Calculated properties

| Crystal | Symmetry | Case | Theory | Result | expt. |
|---|---|---|---|---|---|
| triclinic Ga3In3S2SeTe3 | P1 | - | rVV10 | a 6.699 Å; lattice parameter b 6.760 Å; unit-cell parameter c 8.367 Å; density ρ 5.133 g/cc; mean nearest-neighbour (NN) spacing 2.558 Å | - |
| orthorhombic Cl3LiZn | Cmc2_1 | - | rVV10 | a 3.696 Å; lattice parameter b 19.17 Å; unit-cell parameter c 6.144 Å; density ρ 2.727 g/cc; mean nearest-neighbour (NN) spacing 2.317 Å | - |
| TaNbRu6 | P4/mmm | - | r2SCAN | a 3.872 Å; unit-cell parameter c 7.743 Å; density ρ 12.59 g/cc; mean nearest-neighbour (NN) spacing 2.736 Å | - |
| rhombohedral ordered In0.2Al0.8N | R-3m | P = 12 GPa | r2SCAN | a 2.899 Å; unit-cell parameter c 35.91 Å; density ρ 5.582 g/cc; mean nearest-neighbour (NN) spacing 2.035 Å; minimum distance from N to its nearest neighbors 1.999 Å; d_max from N to its first coordination shell 2.223 Å | - |
| GaAl4N2P3 | I-4m2 | - | r2SCAN | a 3.579 Å; unit-cell parameter c 24.60 Å; density ρ 3.147 g/cc; mean nearest-neighbour (NN) spacing 2.122 Å | - |
| monoclinic Hf3S4Te2 | C2/m | (100) plane strained biaxially by -2% | rVV10 | a 15.53 Å; lattice parameter b 3.664 Å; unit-cell parameter c 8.727 Å; density ρ 6.430 g/cc; mean nearest-neighbour (NN) spacing 2.612 Å; minimum distance from Hf to its nearest neighbors 2.512 Å | - |
| Ni4Au | R-3m | at 6 GPa | r2SCAN | a 2.597 Å; unit-cell parameter c 30.60 Å; density ρ 12.04 g/cc; mean nearest-neighbour (NN) spacing 2.449 Å; minimum distance from Ni to its nearest neighbors 2.412 Å; d_max from Ni to its first coordination shell 2.708 Å | - |
| monoclinic Cu2MgS3SeSi | Cm | - | r2SCAN | a 7.730 Å; lattice parameter b 7.719 Å; unit-cell parameter c 6.440 Å; density ρ 3.803 g/cc; mean nearest-neighbour (NN) spacing 2.240 Å; conventional unit cell angle β 126.3 degrees | - |
| monoclinic HfLi2Se5Sr2 | C2/m | (001) plane strained biaxially by -1.5% | HSE06 | a 13.55 Å; lattice parameter b 3.993 Å; unit-cell parameter c 10.24 Å; density ρ 5.260 g/cc; mean nearest-neighbour (NN) spacing 2.650 Å; minimum distance from Sr to its nearest neighbors 3.058 Å | - |
| trigonal AgSSeY | P3m1 | (0001) plane strained biaxially by +0.5% | r2SCAN | a 4.124 Å; unit-cell parameter c 20.30 Å; density ρ 5.127 g/cc; mean nearest-neighbour (NN) spacing 2.637 Å; minimum distance from Se to its nearest neighbors 2.571 Å; d_max from Se to its first coordination shell 2.908 Å | - |
| orthorhombic ordered BaSn0.5Ge0.5 | Amm2 | (001) plane strained biaxially by +0.75% | r2SCAN | a 4.548 Å; lattice parameter b 5.294 Å; unit-cell parameter c 12.28 Å; density ρ 5.235 g/cc; mean nearest-neighbour (NN) spacing 3.204 Å; minimum distance from Ge to its nearest neighbors 2.834 Å | - |
| trigonal GeSi5 | P3m1 | P = 1 GPa | r2SCAN | a 3.858 Å; unit-cell parameter c 9.442 Å; density ρ 2.907 g/cc; mean nearest-neighbour (NN) spacing 2.352 Å; minimum distance from Si to its nearest neighbors 2.341 Å; d_max from Si to its first coordination shell 2.394 Å | - |
| Rh2O3(II)-type Ga2O3 | - | uniaxial strain ∥ [001]: +1% | HSE06 | a 7.314 Å; lattice parameter b 4.987 Å; unit-cell parameter c 5.156 Å; density ρ 6.619 g/cc; mean nearest-neighbour (NN) spacing 1.938 Å; minimum distance from O to its nearest neighbors 1.937 Å | unstrained Ga2O3 (corundum, R-3c): density 6.44 g/cm³ (calculated from unit cell) |
| orthorhombic InLiMgO3 | Imm2 | - | r2SCAN | a 3.097 Å; lattice parameter b 4.268 Å; unit-cell parameter c 9.279 Å; density ρ 5.253 g/cc; mean nearest-neighbour (NN) spacing 2.128 Å | - |
| monoclinic C4Mo3Zr3 | C2 | - | r2SCAN | a 9.473 Å; lattice parameter b 5.513 Å; unit-cell parameter c 6.011 Å; density ρ 7.582 g/cc; mean nearest-neighbour (NN) spacing 2.158 Å; conventional unit cell angle β 121.7 degrees | - |
| cubic AlCuPtTi | F-43m | - | r2SCAN | a 6.114 Å; density ρ 9.690 g/cc; mean nearest-neighbour (NN) spacing 2.648 Å | - |